1. amorphous Ga2O3, Ga atom (bonded to 4 O; 3.41 Å from the defect) at an O vacancy holding two H (charge 0; as two H on metals; the missing O was bonded to 3 Ga; nearest metals Ga at 1.9 Å, Ga at 2.2 Å, Ga at 2.6 Å, Ga at 2.7 Å and Ga at 2.9 Å): r²SCAN (remark: not checked against measurements; a learned potential made the glass; with the core hole its sign may differ) initial-state Ga 1s binding-energy shift (relative to its element's mean in the defect-free film) 0.08 eV, initial-state Ga 1s binding-energy shift (relative to the same atom without the defect) -0.04 eV
2. zinc-blende GaAs, interstitial W, charge +3, spin 3/2, about Td symmetry, nucleus: As with 4 Ga at 2.37 to 2.47 Å, 5.06 Å from the atom with the most spin, mean of 4 alike: DD-PBE0 on HSE06 geometries quadrupole coupling eQVzz/h of ⁷⁵As 77.0 MHz, net spin on the atom (in its Voronoi cell) 0.020 electrons
3. gaseous Mn(SiH3)(CO)5⁻, doublet, anion of: pentacarbonyl(silyl)manganese: ωB97X-D3(BJ) largest C-Mn-Si angle 174 degrees
4. bare rutile SnO2(110), ordered monolayer of the carboxylic acid C13H26O2 (R-COOH → RCOO* + H*, R = dodecyl, H* on a surface anion), coverage 2.33 molecules nm⁻², 1 per surface cell: BEEF-vdW on rev-vdW-DF2 geometries (remark: this kind of calculation missed its lab check; sensitive to the slab's thickness; such changes were mostly too negative) change in work function on coating (the step in the vacuum level, with no band bending) -1.90 eV
5. near-interface O vacancy in a-Al2O3/β-Ga2O3(-201), 1.0 Å into the amorphous Al2O3 from interface 2, total charge 0, reaction: the O vacancy + H2 → 2 H on its cations: HISS (remark: one path at one site in one model; not checked against measurements) forward barrier 1.19 eV, reverse barrier 3.22 eV, reaction energy (final less initial state) -2.03 eV
6. sphalerite-structure GaN:(Sr,Si) with 8.33 at.% Sr and 8.33 at.% Si relative to all cations, unstressed, disorder represented by a single Ga40Sr4Si4N48 quasirandom cell: r2SCAN+rVV10 mean Bader charge of Ga 1.64 e, mean Bader charge of Si 3.11 e, mean Bader charge of Sr 1.43 e, mean Bader charge of N -1.74 e
7. amorphous HfO2 surface with OH at an areal density of 6.7 nm⁻², surface Hf atom (bonded to 6 O, and to N of the adsorbate; 2.9 Å below the adsorbate-free surface's top heavy atom) beside intact adsorbed Mo(NMe2)4, 0.84 nm⁻² coverage: HSE06 ΔSCF on r2SCAN+rVV10 geometries (remark: its lab check passed, but had no case like this; one small patch, and a learned potential made the glass; a lower magnetic state wasn't used; its calibration, in a metal, may not carry over; at best metastable, as a reacted form is lower; less sure, as electrons probably drifted into a level that the hole pulls down; less sure for a transition metal in a compound) core-level Hf 4f7/2 binding energy (from the vacuum level of the adsorbate-free surface, calibrated to one measured line) 20.94 eV
8. antipolar orthorhombic (Pbca) ZrO2 with Se on 1.56% of the anion sites, Zr32O63Se supercell, cell shape and volume relaxed to zero stress: r²SCAN (remark: not checked against measurements) shortest edge of the pseudocubic cell 5.070 Å, middle edge of the pseudocubic cell 5.113 Å, longest edge of the pseudocubic cell 5.293 Å
9. one Li atom on free-standing monolayer 1H-MoS2 with two S vacancies, one in each face and as close as they can be, at 6% biaxial tension, where it lands, in a periodic sheet of 79 atoms: r2SCAN+rVV10 highest filled level relative to the vacuum (on the atom's side) -5.46 eV, lowest empty level relative to the vacuum (on the atom's side) -5.00 eV
10. GaN(10-10), with one OH on each top Ga and one H on each top N, after adsorbing 8.1 HCl per nm², 0.99 nm² cell: r2SCAN+rVV10 (remark: a rebuilt layer, which a real surface needn't reach) highest occupied level of the slab's upper half (relative to vacuum) -8.16 eV, lowest unoccupied level of the slab's upper half (relative to vacuum) -5.30 eV
11. oxygen vacancy (V_O) in amorphous indium gallium magnesium oxide with In:Ga:Mg = 1:1:1, electron chemical potential at the CBM, ½O2 as the reservoir: HSE (remark: a learned potential made the glass; not checked against measurements) standard deviation over sites of the formation energy (charge +2) 0.60 eV
12. O-vacancy defect near the HfO2(100) (orthorhombic)/SiO2 (amorphous) interface, 5.0 Å into the amorphous SiO2 from interface 1, total charge 0, reaction: Si-Si + H2O → Si-OH + H-Si: HISS (remark: one path at one site in one model; may include a change elsewhere in the stack; not checked against measurements) energy of the transition state relative to the neutral site alone and H2O in the gas 1.32 eV
13. dissociation of adsorbed CH3CH(CH3)OH into CH3C(CH3)OH* and H* on Ru(0001) bearing 1.3 2,4-dimethylpentadienyl per nm², 1.59 nm² cell, dmpd: 2,4-dimethylpentadienyl: rev-vdW-DF2 (remark: this method missed its lab check on clean surfaces' barriers; the clean surface's cell may differ in width) energy of the transition state less that on the clean surface, both relative to the gas 0.16 eV
14. Si(100)-(2×1) with every dimer capped by one OH and one H, the OH groups aligned on one side of the row, Sn atom (in Cl3Sn; bonded to 3 Cl, and to Si of the surface) of reacted SnCl4 (split into Cl3Sn (on Si) and Cl (on Si)), 0.85 nm⁻² coverage: r2SCAN on r2SCAN+rVV10 geometries (remark: the surface is metastable, as it has a lower form; other products may be lower) Bader charge of Sn (ground state) 1.43 e
15. chd ligand loss on Ir(100) (IrO(chd)* → IrO* + chd*), chd: 1,3-cyclohexadiene: harmonic transition-state theory on RPBE//rev-vdW-DF2 (remark: the barrier may be far too high, as the path may not begin at the reactant's lowest pose; DFT didn't follow the whole path; the saddle is mainly another motion than the bond's breaking) log10 of the forward rate constant in s⁻¹ (200 °C) -5.5, log10 of the forward rate constant in s⁻¹ (300 °C) -2.4, log10 of the forward rate constant in s⁻¹ (400 °C) -0.1, log10 of the backward rate constant in s⁻¹ (300 °C, per site at unit coverages) -14.0
16. amorphous In-Ga-Zn oxide (In:Ga:Zn = 4:1:1), In atom (bonded to 4 O and 1 H; to 6 O without the defect; 2.02 Å from the defect) at an O vacancy holding one H (charge -1; as H on metal; the missing O was bonded to 4 In; nearest metals In at 1.8 Å, In at 2.1 Å, In at 2.5 Å, In at 2.5 Å and Ga at 3.4 Å): LAK on r2SCAN geometries (remark: such values missed their lab check, which had only other elements; a learned potential made the glass; it may ionize in a larger cell; metals trap two of the electrons, and in HSE06 such forms are almost never as stable as charge +1; the sign means little, as η is near 1) quadrupole coupling C_Q of ¹¹⁵In -126 MHz
17. amorphous In-Ga-Zn oxide (In:Ga:Zn = 2:3:1), In atom (bonded to 6 O; 3.33 Å from the defect) at an O vacancy holding one H (charge +1; as H on metal; the missing O was bonded to 1 In, 1 Ga and 2 Zn; nearest metals Zn at 1.9 Å, Zn at 2.0 Å, Ga at 2.1 Å, In at 2.4 Å and In at 3.3 Å): LAK on r2SCAN geometries (remark: such values missed their lab check, which had only other elements; a learned potential made the glass) quadrupole coupling C_Q of ¹¹⁵In 151 MHz
18. an O vacancy with added 2 H near the interface of HfO2 on Si(001), 2.7 Å into the amorphous HfO2 from interface 1, the upper (001) face of Si against HfO2: r²SCAN (remark: one site in one model; one charge is only metastable; the same calculation in HSE06 missed its lab check) transition level above valence band of Si (+2/+1) 1.77 eV, transition level above valence band of Si (+1/0) -0.52 eV
19. α-Al2O3 (space group R-3c), defect pair of interstitial H and Si substituting for Al, spin magnetic moments of 1 and 0 μB in charge states +1 and 0, respectively, metastable in charge state 0: DD-r2SCAN (remark: one charge is never the lowest (negative U)) mass-weighted displacement ΔQ between the charge states (+1/0) 2.63 amu^½ Å, largest displacement of an atom between the charge states (+1/0) 0.30 Å
20. O vacancy with 2 N in place of 2 O beside it near the interface of amorphous Al2O3 on monolayer MoS2, within non-crystalline Al2O3, 1.5 Å from interface no. 1: HSE06+D3(BJ) (remark: one site in one model; its depth differs with its charge; this method missed its lab check) isotropic N-14 hyperfine coupling of the atom with the most spin (charge state +3) 32.7 MHz
21. cubic ordered AlSb0.75As0.25 (space group P-43m), I substituting for As, ordered phase of the alloy: HSE (remark: a further charge may be stable) highest stable charge 2 e, lowest stable charge 0.00 e
22. adsorbed CH2CH2OH on Rh(111) with preadsorbed PF3 at 3.0 per nm², lateral cell area: 1.01 nm²: rev-vdW-DF2 (remark: this method missed its lab check on clean surfaces) formation energy (against CH4(g), H2O(g) and H2(g)) 1.29 eV, change in adsorption energy from the clean surface (positive if weaker) -0.10 eV
23. Pd2Si (space group P-62m), free-standing 0.87 nm diameter [2-1-10] nanowire, 27 atoms per repeat, as Pd18Si9: r²SCAN (remark: partly reconstructed from the ideal cut) mean change in bond length on relaxing from the ideal cut -1.5 %, largest distance between nuclei across the wire 7.1 Å
24. AlH3(N(CH3)3) adsorbed on Al/Ir-terminated IrAl(110) precovered with 2.9 CH2CHCH2 per nm², lateral cell area: 1.02 nm²: r2SCAN+rVV10//rev-vdW-DF2 (remark: the same calculation in rev-vdW-DF2 missed its lab check on clean surfaces; a bond is so stretched that an adsorbate may be little more than its pieces; it may split as it lands) change in adsorption energy from the clean surface (positive if weaker) 0.64 eV
25. SiO2(101) (α-cristobalite, 4.9 single silanols/nm²), reaction O-Ge(OMe)3* + Se(SiMe3)2 → O-Ge(OMe)2(Se(SiMe3))* + SiMe3(OMe) (ligand swap with a co-reactant; following O-H* + Ge(OMe)4 → O-Ge(OMe)3* + MeOH; the grafted Ge is bonded to one O of the surface), lateral cell size 1.63 nm²: r2SCAN+rVV10 (remark: so low a frequency is only rough) lower bound on the transition state's imaginary frequency 37 cm-1
26. SrF2 (111), reaction Sr(OiPr)2* → Sr vacancy + Sr(OiPr)2(g) at a top Sr atom (originally bonded to 7 F), A = 1.29 nm² per surface cell: RPBE//r2SCAN+rVV10 (remark: not checked against measurements) desorption energy of the etch product 4.20 eV
27. Cl/Al(111) at a coverage of 3.6 atoms/nm², recoil ejection of AlCl from the surface, kick along the outward normal to the group fragment of 1 Al and 1 Cl as a whole, which has 2 Al-Al and 2 Al-Cl bonds to the surface and whose Al lies 1.65 Å below the highest atom, 0.83 nm² cell at 0 K: r²SCAN mean Bader charge of the Cl bonded to it (before the kick) -0.87 e
28. amorphous In-Ga-Zn oxide (In:Ga:Zn = 3:1:1), Ga atom (neighbours O at 1.80, 1.82, 1.84 and 1.85 Å; nearest metal In at 3.03 Å), defect-free, quenched sample 5: r²SCAN (remark: not checked against measurements; a learned potential made the glass) initial-state Ga 1s binding-energy shift (relative to its element's mean in the defect-free film) -0.09 eV
29. luzonite Ga0.75Al0.25As (space group P-43m), Na substituting for Al, ordered phase of the alloy: r2SCAN with HSE06 band edges + a polaron self-interaction correction (remark: may be too deep) transition level above valence band (-1/-2) 0.83 eV, transition level below conduction band (-1/-2) 0.84 eV
30. amorphous In-Ga mixed oxide with a molar In-to-Ga ratio of 3:1, O atom (bonded to 3 In and 1 Ga at 1.93 to 2.46 Å), defect-free quenched configuration #6: r²SCAN (remark: such values missed their lab check; a learned potential made the glass; the sign means little, as η is near 1) quadrupole coupling C_Q of ¹⁷O -3.01 MHz, field-gradient asymmetry η 0.95
31. monoclinic ZrO2 (space group P21/c), Cl on O's site next to Sr on Zr's site, charge -2, spin 1/2, on the O site with 3 Zr at a mean 2.09 Å, about C1 symmetry, nucleus: Cl with 2 Zr at 2.45 to 2.49 Å, 2 O at 2.60 to 2.68 Å and 1 Sr at 2.74 Å, part of the defect, 2.49 Å from the atom with the most spin: r2SCAN on HSE06 geometries (remark: the isotropic part lacks core polarization; in a test radical the isotropic part was over 25% off the all-electron value) isotropic ³⁵Cl hyperfine coupling a -1.09 MHz, axial ³⁵Cl hyperfine coupling b (A∥ = a + 2b) 0.35 MHz
32. amorphous GeS2, reaction S-S + HCl → S-Cl + H-S of one molecule with one S-S bond, at one 2.06 Å bond picked as typical, with the attacked S bonded to 1 S and 1 Ge, and the leaving S to 1 S and 1 Ge at an angle of 95° to the bond: rev-vdW-DF2 on r2SCAN+rVV10 geometries (remark: the same calculation in r2SCAN+rVV10 missed its lab check on reaction energies; a learned potential made the glass) reaction energy (from the free gas and the empty glass, negative if favourable) 0.38 eV